Q: What does PET-OMat-S (machine-learned potential) give for Zr substituting for Ti in TiTa2Nb5 [I4/mmm] (1 in 4)?
A: The substitution energy E_sub is 0.3 eV.

Q: What does HSE12 give for the (010) surface of Sr2PtZn [P21/m] (8.8 Å film)?
A: The vacuum work function is 2.8 eV.

Q: What does DFT (PBEsol) give for the MnNbO4(100) surface [I-4m2, tetragonal] (5.8 Å film)?
A: The vacuum work function is 5.8 eV.

Task: estimate the DFT (r2SCAN) result for Fe4Pd5 [I4/mmm, tetragonal].
Answer: density of states within about 0.4 eV of the Fermi energy 0.822 states/eV per atom, spin polarisation near the Fermi level -66.45 % and max. atomic spin moment m_s 3.289 μ_B

Task: estimate the DFT (PBEsol) result for Na4H4ClF7 [Cm, monoclinic].
Answer: electron effective mass 0.55 m_e

Q: What does DFT (PBEsol) give for the Hf4SbAs2P(11-20) surface [P-6m2, hexagonal] (5.6 Å film)?
A: The vacuum work function is 4.2 eV.

Task: estimate the DFT (PBEsol) result for Cs3RbAu4O4 [Imm2, orthorhombic].
Answer: formation energy per atom -0.8 eV per atom

Q: What does DFT (PBEsol) give for the CaRuSn(100) surface [P4/nmm, tetragonal] (6.8 Å film)?
A: The surface energy per unit area is 1.2 J m-2.

Task: estimate the MACE-MPA-0 (machine-learned potential) result for B4AsP3 [P-43m, cubic].
Answer: bulk modulus 174 GPa

Q: What does r²SCAN+rVV10 give for the InAl2As3(010) surface [Pmn2_1, orthorhombic] (12.4 Å film)?
A: The ionisation energy is 5.3 eV.

Q: What does DFT (PBEsol) give for the Y2Cu2Ga(100) surface [Immm, orthorhombic] (4.1 Å film)?
A: The vacuum work function is 3.4 eV.

Task: estimate the DFT (PBEsol) result for the Ga2V2O7(110) surface [C2/m, monoclinic] (9.7 Å film).
Answer: magnetization M 0.2 μB/atom

Q: What does DFT (r2SCAN) give for the V_Tl^× defect in CaTl2O4 [Cmcm, orthorhombic] (42-atom cell)?
A: The average outward breathing displacement of the defect's nearest neighbours is 0.185 Å and the largest displacement of a host atom is 0.331 Å.

Task: estimate the DFT (LDA) result for the NiCuAl(110) surface [I4mm, tetragonal] (4.1 Å film).
Answer: vacuum work function 4.7 eV

Q: What does PBEsol+D3(BJ) give for the V_Br^× defect in InSb2O4Br [P4/mmm, tetragonal] (32-atom cell, from the pure elements) (remark: doubtful: it includes the strain energy of another functional's geometry)?
A: The energy of formation is 3.4 eV.

Task: estimate the mBEEF result for the Bi_Te defect in K2TeBr4I2 [I4/m, tetragonal] (1 in 4) (remark: doubtful: the moment doesn't fit the electron count, so bands are partly filled on this k-mesh).
Answer: M_tot per cell 0.751 μ_B and max. atomic spin moment m_s 0.113 μ_B

Task: estimate the DFT (r2SCAN) result for the As_Ge defect (4-fold site) in Ti4Pt3NiGe4 [P-4m2, tetragonal] (1 in 16).
Answer: unit-cell edge length a 4.133 Å, unit-cell edge length c 11.87 Å, mean distance between the dopant and its 4 nearest neighbours 2.564 Å and atomic volume change ΔΩ/Ω_0 0.068 %

Q: What does vdW-DF3-opt1 give for WMoGe4 [P4/mmm, tetragonal]?
A: The calculated band gap is 0.0 eV.

Q: What does r²SCAN+SOC give for the Au3CuIn(001) surface [P2_1/c, monoclinic] (12.5 Å film)?
A: The vacuum work function is 4.6 eV.

Task: estimate the MACE-MPA-0 (machine-learned potential) result for NbCu2Zn3 [P4/mmm, tetragonal] (remark: doubtful: it relaxed to a cell whose proportions differ from the given one's by over 8%).
Answer: formation energy per atom -0.1 eV per atom

Q: What does DFT (PBEsol) give for a (100) film of Lu2Ni2In (about 7 Å thick, with La for the outermost Lu)?
A: The density of states within about 0.2 eV of the Fermi energy is 0.627 states/eV per atom.

Task: estimate the DFT (r2SCAN) result for the Se_S defect in Ga2S2Te [I4_1md, tetragonal] (1 in 12).
Answer: calculated largest energy gap near the Fermi level 2.440 eV and calculated energy of the lowest unoccupied state relative to the highest occupied state 2.440 eV

Task: estimate the optB86b-vdW result for the BeAs2(100) surface [P2_1/c, monoclinic] (8.4 Å film).
Answer: ionisation energy 5.1 eV

Task: estimate the hybrid DFT (HSE06) result for the Zn_In defect in Rh3In [I4/mmm, tetragonal] (1 in 8) (remark: doubtful: it includes the strain energy of another functional's geometry).
Answer: substitution energy E_sub 0.3 eV